First-principles data

RPBE gives diffusion of the interstitial N along the Σ3 (111)[1-10] symmetric tilt grain boundary in CsCl-type RhAl (remark: not checked against measurements) a segregation energy from the same defect in bulk RhAl (negative if bound) of -1.07 eV.